DFT results

When the reaction Ru(chd)(CO)3 → Ru(chd)(CO)2* + CO (Ru(chd)(CO)3 = tricarbonyl(1,3-cyclohexadiene)ruthenium) at a full inhibitor layer of (dimethylamino)trimethylsilane (bound by SiMe3(NMe2) + H* → SiC3H9* + C2H7N; 0.7 per nm²) on amorphous SiO<sub>2</sub> with a methylated surface, used as a model of SiOCH, having 2.8 Si-CH<sub>3</sub> and 1.4 OH per square nanometer (A = 1.45 nm², P = 10 Pa) is calculated with transition-state theory on r2SCAN+rVV10 (remark: not checked against measurements; one patch of a glass that a learned potential made; the slab may have a lower form; with estimated vibrations), the E<sub>a</sub>(from adsorbed state, 250 °C) in the Arrhenius rate law is 1.68 eV, the log₁₀ of the Arrhenius prefactor for the surface reaction starting from the adsorbed state, in s⁻¹, at 250 °C is 12.7, the log10 of the rate constant from the adsorbed state in s⁻¹ at 250 °C is -3.5 and the base-10 logarithm of the reactive sticking coefficient, 250 °C is -16.6.

When the reaction MoCl5 → MoCl4* + Cl* at a full inhibitor layer of diethyl sulfide (bound by Et2S → C2H5S* + C2H5*; 2.6 per nm²), less one molecule per cell, on bare Mo(110) slab (A = 1.54 nm², P = 10 Pa) is calculated with transition-state theory on r2SCAN+rVV10 (remark: not checked against measurements; an unconfirmed saddle; the inhibitors move aside, over an unknown barrier; the reference layer relaxed to a lower form; with estimated vibrations), the E<sub>a</sub>(from adsorbed state, 400 °C) in the Arrhenius rate law is 0.26 eV, the log₁₀ of the Arrhenius prefactor for the surface reaction starting from the adsorbed state, in s⁻¹, at 400 °C is 13.2, the log10 of the rate constant from the adsorbed state in s⁻¹ at 400 °C is 11.3, the log10 of the rate constant of the reverse reaction in s⁻¹ at 400 °C is 11.1 and the lg(r<sub>f</sub> / s⁻¹) per site, reverse reaction excluded, T = 400 °C is 4.1.

We ran transition-state theory on rev-vdW-DF2//r2SCAN+rVV10 on the reaction [C2H3O2]* + Ru(cymene)(chd) → [C2H3O2]Ru(cymene)* + chd (Ru(cymene)(chd) = (1,3-cyclohexadiene)(p-cymene)ruthenium) at a full inhibitor layer of acetic acid (bound by AcOH → C2H3O2* + ½ H2; 7.6 per nm²) on bare Ru(0001) (1.57 nm² cell, gas at 10 Pa) (remark: not checked against measurements; from a constrained structure, not a true saddle; the constraint may raise the top; with estimated vibrations) and found that its E<sub>a</sub>(from adsorbed state, 250 °C) in the Arrhenius rate law is 3.06 eV, its log10 of the rate constant from the adsorbed state in s⁻¹ at 250 °C is -17.2 and its base-10 logarithm of the reactive sticking coefficient, 250 °C is -33.0.

We ran transition-state theory on HSE06-D3(BJ)//r2SCAN+rVV10 on the reaction O-H* + Ru(tmm)(CO)3 → O-Ru(CO)3(tmm·H)* (Ru(tmm)(CO)3 = tricarbonyl(trimethylenemethane)ruthenium) at a full inhibitor layer of butylphosphonic acid (bound by BuPO3H2 + OH* → PC4H10O3* + H2O; 3.3 per nm²), less one molecule per cell, on amorphous HfO<sub>2</sub> with 6.7×10¹⁴ OH/cm² (A = 1.19 nm², P = 10 Pa) (remark: not checked against measurements; from a constrained structure, not a true saddle; one patch of a glass that a learned potential made; the true top may be higher; with estimated vibrations) and found that its E<sub>a</sub>(from adsorbed state, 250 °C) in the Arrhenius rate law is 1.26 eV, its log10 of the rate constant from the adsorbed state in s⁻¹ at 250 °C is -0.3 and its lg(r<sub>f</sub> / s⁻¹) per site, reverse reaction excluded, T = 250 °C is -5.4.

When the reaction CoCp2 → C10H9Co* + H* (by C-H scission; CoCp2 = bis(cyclopentadienyl)cobalt) at a full inhibitor layer of (dimethylamino)trimethylsilane (bound by SiMe3(NMe2) → SiC5H14N* + ½ H2; 2.0 per nm²) on bare Co(0001) slab (A = 1.47 nm², P = 10 Pa) is calculated with transition-state theory on optB88-vdW//r2SCAN+rVV10 (remark: not checked against measurements; its electronic state is in doubt; the inhibitors move aside, over an unknown barrier; with estimated vibrations), the E<sub>a</sub>(from adsorbed state, 250 °C) in the Arrhenius rate law is 0.33 eV, the log10 of the rate constant from the adsorbed state in s⁻¹ at 250 °C is 8.0 and the log10 of the rate constant of the reverse reaction in s⁻¹ at 250 °C is 6.2.

When the reaction Hf(NMe2)4 → C8H23HfN4* + H* (by C-H scission; Hf(NMe2)4 = tetrakis(dimethylamido)hafnium) at a full inhibitor layer of 3-hexyne (bound by hexyne → C6H9* + ½ H2; 3.4 per nm²) on bare W(110) slab (A = 1.48 nm², P = 10 Pa) is calculated with transition-state theory on optB88-vdW//r2SCAN+rVV10 (remark: not checked against measurements; an unconfirmed saddle; with estimated vibrations), the E<sub>a</sub>(from adsorbed state, 250 °C) in the Arrhenius rate law is 1.61 eV, the log10 of the rate constant from the adsorbed state in s⁻¹ at 250 °C is -7.0 and the base-10 logarithm of the reactive sticking coefficient, 250 °C is -18.3.

We ran transition-state theory on HSE06-D3(BJ)//r2SCAN+rVV10 on the reaction N-H* + SiH4 → N-SiH3* + H2 on amorphous Si3N4 with 4.3 NH2 and 4.3 NH per nm² (1.16 nm² cell, gas at 10 Pa) (remark: r2SCAN+rVV10 missed its lab check on sticking probabilities; its edge-sharing tetrahedra may be unusually reactive; one patch of a glass that a learned potential made; the saddle may be that of another motion; the slab has a lower form) and found that its E<sub>a</sub>(from adsorbed state, 250 °C) in the Arrhenius rate law is 1.44 eV, its log10 of the rate constant from the adsorbed state in s⁻¹ at 250 °C is -2.9, its log10 of the rate constant of the reverse reaction in s⁻¹ at 250 °C is -8.0 and its base-10 logarithm of the reactive sticking coefficient, 250 °C is -14.0.

When the reaction MoCl5 → MoCl4* + Cl* at a full inhibitor layer of benzenethiol (bound by PhSH → C6H5S* + ½ H2; 2.8 per nm²), less one molecule per cell, on TiN(100) (clean surface) (A = 1.78 nm², P = 10 Pa) is calculated with transition-state theory on r2SCAN+rVV10 (remark: not checked against measurements; an unconfirmed saddle; the inhibitors move aside, over an unknown barrier; with estimated vibrations), the E<sub>a</sub>(from adsorbed state, 400 °C) in the Arrhenius rate law is 1.27 eV, the log₁₀ of the Arrhenius prefactor for the surface reaction starting from the adsorbed state, in s⁻¹, at 400 °C is 13.2, the log10 of the rate constant from the adsorbed state in s⁻¹ at 400 °C is 3.7, the log10 of the rate constant of the reverse reaction in s⁻¹ at 400 °C is 10.1 and the lg(r<sub>f</sub> / s⁻¹) per site, reverse reaction excluded, T = 400 °C is 3.6.

When the reaction O-H* + Hf(NMe2)4 → O-Hf(NMe2)3* + HNMe2 (Hf(NMe2)4 = tetrakis(dimethylamido)hafnium) at a full inhibitor layer of trimethoxy(propyl)silane (bound by Si(nPr)(OMe)3 + H* → SiC5H13O2* + CH4O; 2.0 per nm²) on amorphous TiO2 with 4.1 OH per nm² (1.46 nm² cell, gas at 10 Pa) is calculated with transition-state theory on HSE06-D3(BJ)//r2SCAN+rVV10 (remark: not checked against measurements; from a constrained structure, not a true saddle; one patch of a glass that a learned potential made; other bonds change too; the top may be a constrained point on the way into the layer; with estimated vibrations), the E<sub>a</sub>(from adsorbed state, 250 °C) in the Arrhenius rate law is 0.78 eV, the log10 of the rate constant from the adsorbed state in s⁻¹ at 250 °C is 1.8, the log10 of the rate constant of the reverse reaction in s⁻¹ at 250 °C is 0.3 and the base-10 logarithm of the reactive sticking coefficient, 250 °C is -9.1.

We ran transition-state theory on optB88-vdW//r2SCAN+rVV10 on the reaction O-H* + Ru(EtCp)2 → O-Ru(EtCp)* + EtCpH (Ru(EtCp)2 = bis(ethylcyclopentadienyl)ruthenium) at a full inhibitor layer of bis(dimethylamino)dimethylsilane (bound by SiMe2(NMe2)2 + H* → SiC4H12N* + C2H7N; 1.8 per nm²), less one molecule per cell, on amorphous Al<sub>2</sub>O<sub>3</sub> with 7.2×10¹⁴ OH/cm² (A = 1.11 nm², P = 10 Pa) (remark: not checked against measurements; an unconfirmed saddle; one patch of a glass that a learned potential made; the slab has a lower form; with estimated vibrations) and found that its E<sub>a</sub>(from adsorbed state, 250 °C) in the Arrhenius rate law is 1.78 eV, its log10 of the rate constant from the adsorbed state in s⁻¹ at 250 °C is -5.1, its log10 of the rate constant of the reverse reaction in s⁻¹ at 250 °C is 10.5 and its base-10 logarithm of the reactive sticking coefficient, 250 °C is -11.1.

We ran transition-state theory on optB88-vdW//r2SCAN+rVV10 on the reaction RuO4 → RuO3* + O* at a full inhibitor layer of 3-hexyne (bound by hexyne → C6H9* + ½ H2; 2.7 per nm²) on bare Cu(111) slab (A = 1.48 nm², P = 10 Pa) (remark: not checked against measurements; the inhibitors move aside, over an unknown barrier; with estimated vibrations) and found that its E<sub>a</sub>(from adsorbed state, 250 °C) in the Arrhenius rate law is 0.67 eV, its log10 of the rate constant from the adsorbed state in s⁻¹ at 250 °C is 6.7, its log10 of the rate constant of the reverse reaction in s⁻¹ at 250 °C is 10.2 and its lg(r<sub>f</sub> / s⁻¹) per site, reverse reaction excluded, T = 250 °C is 4.3.

We ran transition-state theory on optB88-vdW//r2SCAN+rVV10 on the reaction [C4H9O3P]H* + HfCl4 → [C4H9O3P]HfCl3* + HCl at a full inhibitor layer of butylphosphonic acid (bound by BuPO3H2 + H* → PC4H10O3* + H2; 5.1 per nm²), less one molecule per cell, on Si(100)-(2×1), with one H on each dimer atom (1.18 nm² cell, gas at 10 Pa) (remark: not checked against measurements; from a constrained structure, not a true saddle; the products lie above the transition state; with estimated vibrations) and found that its E<sub>a</sub>(from adsorbed state, 250 °C) in the Arrhenius rate law is 1.09 eV, its log10 of the rate constant from the adsorbed state in s⁻¹ at 250 °C is 2.6 and its base-10 logarithm of the reactive sticking coefficient, 250 °C is -4.7.

When the reaction [C2H3O2]* + Hf(NMe2)4 → NMe2* + [C2H3O2]Hf(NMe2)3* (Hf(NMe2)4 = tetrakis(dimethylamido)hafnium) at a full inhibitor layer of acetic acid (bound by AcOH + OH* → C2H3O2* + H2O; 5.7 per nm²) on wurtzite CoO(0001) with 5.7 bridging OH per nm² (a model of cobalt's native oxide) (1.40 nm² cell, gas at 10 Pa) is calculated with transition-state theory on rev-vdW-DF2//r2SCAN+rVV10 (remark: not checked against measurements; an unconfirmed saddle; this method nearly closes the oxide's gap; with estimated vibrations), the E<sub>a</sub>(from adsorbed state, 250 °C) in the Arrhenius rate law is 1.70 eV, the log10 of the rate constant from the adsorbed state in s⁻¹ at 250 °C is -6.5, the log10 of the rate constant of the reverse reaction in s⁻¹ at 250 °C is 3.0 and the lg(r<sub>f</sub> / s⁻¹) per site, reverse reaction excluded, T = 250 °C is -18.8.

When the reaction O-H* + Zr(NMe2)4 → O-Zr(NMe2)3* + HNMe2 (Zr(NMe2)4 = tetrakis(dimethylamido)zirconium) at a full inhibitor layer of bis(dimethylamino)dimethylsilane (bound by SiMe2(NMe2)2 + H* → SiC4H12N* + C2H7N; 2.3 per nm²), less one molecule per cell, on hydroxylated monoclinic ZrO2(-111), with 4.5 bridging OH per nm² (1.33 nm² cell, gas at 10 Pa) is calculated with transition-state theory on rev-vdW-DF2//r2SCAN+rVV10 (remark: not checked against measurements; with estimated vibrations), the E<sub>a</sub>(from adsorbed state, 250 °C) in the Arrhenius rate law is 0.47 eV, the log10 of the rate constant from the adsorbed state in s⁻¹ at 250 °C is 8.6, the log10 of the rate constant of the reverse reaction in s⁻¹ at 250 °C is 8.3 and the base-10 logarithm of the reactive sticking coefficient, 250 °C is -2.5.